| compound | method | remark | result |
|---|---|---|---|
| a single Pd adatom on Ru(0001) | r2SCAN+rVV10 | the program warned about an electronic state | nearest-neighbour distance to Ru at the saddle point for the most facile hop 2.52 Å; h_TS of the easiest hop (zero at the clean surface's outermost atom) 2.08 Å; Bader charge in the transition state (TS) of the easiest hop -0.15 e; absolute value of the Hirshfeld-projected spin moment on the adatom, easiest-hop TS 0.00 Bohr magnetons |
| a single W adatom on one layer of pseudomorphic Ru on Ta(110) | GGA-PBEsol | the adatom is metastable, as it's lower once it enters or rearranges the surface; the adatom is partly embedded, or the surface buckles under it; the clean slab's structure differs between functionals; the added element's arrangement is assumed | shortest adatom–Ru bond length at the global-minimum site 2.40 Å; adsorption height at the most stable site, measured from the clean surface's topmost atom 1.02 Å; Bader charge at the most stable site 0.33 e; adatom local spin magnetic moment, magnitude, by Hirshfeld analysis at the energetically most favorable site 0.00 Bohr magnetons |